[LDA] Ti:ZrO₂ in the antipolar Pbca phase, 6.25 cation% Ti, epitaxially strained to the (001) plane of the polar phase at 0% biaxial strain, in its own lowest-energy orientation, single Zr₃₀Ti₂O₆₄ SQS (remark: not checked against measurements): energy relative to the polar Pca21 film = -10.7 meV per formula unit
[PBEsol] monoclinic (P21/c) Hf0.5Zr0.5O2 with Ge on 6.25% of the cation sites, clamped to the polar phase's (001) plane at 0% biaxial strain, in its own lowest orientation, one quasi-random Hf15Zr15Ge2O64 cell (remark: not checked against measurements): energy relative to the polar Pca21 film = -34.4 meV per formula unit
[r2SCAN+rVV10] tetragonal (P42/nmc) HfO2 with Al on 6.25% of the cation sites and compensating vacancies on 1.56% of the O sites, clamped to the polar phase's (001) plane at +1% biaxial strain, in its own lowest orientation, one quasi-random Hf30Al2O63 cell (remark: this method missed its lab check; the tetragonal cell is distorted, and is tetragonal only on average): energy relative to the polar Pca21 film = 23.9 meV per formula unit
[r2SCAN] Y-doped antipolar orthorhombic Pbca ZrO₂ with 6.25% Y on the cation sites and 1.56% charge-compensating O vacancies on the O sites, epitaxially strained to the (111) plane of the polar phase at -3% biaxial strain, in its own lowest-energy orientation, single Zr₃₀Y₂O₆₃ SQS (remark: not checked against measurements): energy relative to the polar Pca21 film = -5.9 meV per formula unit
[LDA] tetragonal (P42/nmc) ZrO2 with Ce on 6.25% of the cation sites, clamped to the polar phase's (001) plane at -2% biaxial strain, in its own lowest orientation, one quasi-random Zr30Ce2O64 cell (remark: the same calculation in r2SCAN+rVV10 missed its lab check): energy relative to the polar Pca21 film = -20.8 meV per formula unit
[HSE06 on r2SCAN+rVV10 geometries] monoclinic (P21/c) HfO2 with Mg on 3.12% of the cation sites and compensating vacancies on 1.56% of the O sites, clamped to the polar phase's (001) plane at -2% biaxial strain, in its own lowest orientation, one quasi-random Hf31MgO63 cell (remark: not checked against measurements): energy relative to the polar Pca21 film = -53.6 meV per formula unit
[PBEsol] Si:Hf₀.₅Zr₀.₅O₂ in the antipolar Pbca phase, 6.25 cation% Si, epitaxially strained to the (111) plane of the polar phase at -1% biaxial strain, in its own lowest-energy orientation, single Hf₁₅Zr₁₅Si₂O₆₄ SQS (remark: not checked against measurements): energy relative to the polar Pca21 film = 12.9 meV per formula unit
[PBEsol] t-phase Hf₀.₅Zr₀.₅O₂ (P42/nmc) with 6.25% Ga (cation-site basis) and 1.56% compensating O vacancies (O-site basis), epitaxially strained to the (111) plane of the polar phase at +2% biaxial strain, in its own lowest-energy orientation, single Hf₁₅Zr₁₅Ga₂O₆₃ SQS (remark: the same calculation in r2SCAN+rVV10 missed its lab check; the tetragonal cell is distorted, and is tetragonal only on average): energy relative to the polar Pca21 film = 4.3 meV per formula unit
[r2SCAN+rVV10] monoclinic (P21/c) ZrO2 with Sr on 3.12% of the cation sites and compensating vacancies on 1.56% of the O sites, clamped to the polar phase's (001) plane at -1% biaxial strain, in its own lowest orientation, one quasi-random Zr31SrO63 cell (remark: not checked against measurements): energy relative to the polar Pca21 film = -14.7 meV per formula unit
[LDA] tetragonal P42/nmc Hf₀.₅Zr₀.₅O₂ with Ce substituting 6.25% of the cations, epitaxially strained to the (001) plane of the polar phase at -2% biaxial strain, in its own lowest-energy orientation, single Hf₁₅Zr₁₅Ce₂O₆₄ SQS (remark: the same calculation in r2SCAN+rVV10 missed its lab check): energy relative to the polar Pca21 film = 9.1 meV per formula unit
[PBEsol] nonpolar orthorhombic Pbcn polymorph of HfO₂, -1% biaxial strain relative to the polar phase's (001) plane, lowest-energy orientation for this phase (remark: not checked against measurements): energy relative to the polar Pca21 film = 55.4 meV per formula unit
[r2SCAN+rVV10] Sc-doped m-HfO₂ (P21/c), 6.25 cat% Sc, with 1.56% compensating O vacancies, epitaxially strained to the (001) plane of the polar phase at -3% biaxial strain, in its own lowest-energy orientation, single Hf₃₀Sc₂O₆₃ SQS (remark: not checked against measurements): energy relative to the polar Pca21 film = -35.4 meV per formula unit
[r2SCAN+rVV10] monoclinic (P21/c) ZrO2 with Ba on 3.12% of the cation sites and compensating vacancies on 1.56% of the O sites, clamped to the polar phase's (111) plane at +1% biaxial strain, in its own lowest orientation, one quasi-random Zr31BaO63 cell (remark: not checked against measurements): energy relative to the polar Pca21 film = 22.9 meV per formula unit
[LDA] Ti:Hf₀.₅Zr₀.₅O₂ in the antipolar Pbca phase, 6.25 cation% Ti, epitaxially strained to the (111) plane of the polar phase at -2% biaxial strain, in its own lowest-energy orientation, single Hf₁₅Zr₁₅Ti₂O₆₄ SQS (remark: not checked against measurements): energy relative to the polar Pca21 film = -22.1 meV per formula unit
[LDA] Ca-doped antipolar orthorhombic Pbca Hf₀.₅Zr₀.₅O₂ with 3.12% Ca on the cation sites and 1.56% charge-compensating O vacancies on the O sites, epitaxially strained to the (001) plane of the polar phase at +1% biaxial strain, in its own lowest-energy orientation, single Zr₁₆Hf₁₅CaO₆₃ SQS (remark: not checked against measurements): energy relative to the polar Pca21 film = -18.7 meV per formula unit
[LDA] monoclinic ZrO₂ (P21/c), -1% biaxial strain relative to the polar phase's (001) plane, lowest-energy orientation for this phase (remark: not checked against measurements): energy relative to the polar Pca21 film = -31.3 meV per formula unit